{"formula": "a 5-layer stack of BN in Ab Bc Ca Bc Ab stacking", "case": "sites lettered from the bottom, anions in capitals", "xc": "optB86b-vdW", "remark": "not checked against measurements; this method probably binds layers somewhat too strongly", "interlayer adhesion energy per interface [meV/Å²]": 25.52}
{"formula": "5-layer stack of InSe in AbbA CaaC AbbA BccB CaaC stacking", "case": "stacking listed bottom to top, anions in uppercase", "xc": "optB86b-vdW", "remark": "not checked against measurements; sensitive to the choice of valence shells", "interlayer adhesion energy per interface [meV/Å²]": 18.83}
{"formula": "stack of two antiparallel HfS2 monolayers slipping from the AbC AcB to the AbC BaC stacking sequence", "case": "biaxially strained by +4%, stacking written from the bottom layer up, anion sites capitalized", "xc": "optB86b-vdW", "remark": "not checked against measurements; this method probably binds layers somewhat too strongly", "interlayer adhesion energy [meV/Å²]": 19.28, "energy barrier for interlayer sliding [meV per unit cell]": 13.05, "E_barrier/A for interlayer sliding [meV/Å²]": 1.067}
{"formula": "bilayer of GaSe-type GaInSe2 (Se-In-Ga-Se from the bottom) on ZrSe2 sliding from AbC AccA to AbC BaaB stacking", "case": "stacking listed bottom to top, anions in uppercase, layers strained to a common in-plane lattice constant", "xc": "rev-vdW-DF2", "remark": "not checked against measurements; sensitive to the choice of valence shells", "interlayer binding energy (in AbC AccA stacking) [meV/Å²]": 18.01, "sliding barrier per unit cell out of AbC AccA stacking [meV per unit cell]": 23.37, "sliding energy barrier per unit area out of AbC AccA stacking [meV/Å²]": 1.836, "ΔE_slide out of AbC BaaB stacking [meV per unit cell]": 6.16, "peak interlayer shear stress out of AbC AccA stacking [MPa]": 349}
{"formula": "antiparallel bilayer of CdI2-type ZnBr2 on ZrS2 sliding from AbC AcB to AbC BaC stacking", "case": "stacking listed bottom to top, anions in uppercase, layers strained to a common in-plane lattice constant", "xc": "rev-vdW-DF2", "remark": "not checked against measurements; sensitive to the choice of valence shells", "Eb in AbC AcB stacking [meV/Å²]": 16.08, "activation energy for interlayer sliding from AbC AcB stacking [meV per unit cell]": 17.39, "energy barrier per unit area for interlayer sliding away from AbC AcB stacking [meV/Å²]": 1.474, "activation energy for interlayer sliding from AbC BaC stacking [meV per unit cell]": 6.23, "maximum lateral shear stress between the layers, starting from AbC AcB stacking [MPa]": 309}
{"formula": "parallel bilayer of WSi2N4 on MoSi2N4 sliding from AbBcBbA BcCaCcB to AbBcBbA CaAbAaC stacking", "case": "stacking listed bottom to top, anions in uppercase, layers strained to a common in-plane lattice constant", "xc": "optB86b-vdW", "remark": "not checked against measurements; this method probably binds layers somewhat too strongly", "interlayer binding energy (in AbBcBbA CaAbAaC stacking) [meV/Å²]": 27.01, "sliding barrier (out of AbBcBbA CaAbAaC stacking) [meV per unit cell]": 11.72, "sliding barrier per area (out of AbBcBbA CaAbAaC stacking) [meV/Å²]": 1.603, "sliding barrier (out of AbBcBbA BcCaCcB stacking) [meV per unit cell]": 11.67}
{"formula": "a parallel bilayer of MoS2 sliding from AbA BcB to AbA CaC stacking", "case": "sites lettered from the bottom, anions in capitals", "xc": "rev-vdW-DF2", "remark": "not checked against measurements; this method probably binds layers somewhat too strongly", "interlayer adhesion energy [meV/Å²]": 22.48, "energy barrier for interlayer sliding [meV per unit cell]": 16.21, "E_barrier/A for interlayer sliding [meV/Å²]": 1.870}
{"formula": "a 5-layer stack of WS2 in AbA BcB AbA BcB CaC stacking", "case": "sites lettered from the bottom, anions in capitals", "xc": "optB86b-vdW", "remark": "not checked against measurements; this method probably binds layers somewhat too strongly", "interlayer adhesion energy per interface [meV/Å²]": 25.10}
{"formula": "a 4-layer stack of H-MoTe2 in AbA BaB AcA CaC stacking", "case": "sites lettered from the bottom, anions in capitals", "xc": "optB86b-vdW", "remark": "not checked against measurements; sensitive to the choice of valence shells", "interlayer adhesion energy per interface [meV/Å²]": 25.73}
{"formula": "bilayer of BiTeBr (Br-Bi-Te from the bottom) on BiTeBr (Te-Bi-Br from the bottom) sliding from AbC AbC to AbC BcA stacking", "case": "stacking listed bottom to top, anions in uppercase", "xc": "optB86b-vdW", "remark": "not checked against measurements; sensitive to the choice of valence shells", "E_bind in the AbC AbC stacking [meV/Å²]": 15.45, "interlayer slip barrier from AbC AbC stacking [meV per unit cell]": 20.55, "sliding barrier normalized by interface area, out of AbC AbC stacking [meV/Å²]": 1.304, "interlayer sliding barrier out of the AbC BcA stacking [meV per unit cell]": 18.10, "theoretical interlayer shear strength, sliding out of AbC AbC stacking [MPa]": 266}
{"formula": "α-In2Se3-prototype In2S3 bilayer (top layer fourfold side down, bottom layer fourfold side up) sliding from AcBbA BcCaB to AcBbA CaAbC", "case": "biaxially strained by -2%, stacking written from the bottom layer up, anion sites capitalized", "xc": "DFT (LDA)", "remark": "not checked against measurements; a layer's own planes slip at some shifts, so it may keep its form only by symmetry; the LDA lacks long-range dispersion", "interlayer adhesion energy [meV/Å²]": 9.05}
{"formula": "bilayer of α-In2Se3-type In2Te3 (fourfold side up) on α-In2Se3-type In2Te3 (fourfold side down) sliding from AbBcA BcAaB to AbBcA CaBbC stacking", "case": "stacking listed bottom to top, anions in uppercase", "xc": "rev-vdW-DF2", "remark": "not checked against measurements; a layer's own planes slip at some shifts, so it may keep its form only by symmetry; sensitive to the choice of valence shells", "interlayer binding energy (in AbBcA BcAaB stacking) [meV/Å²]": 20.07}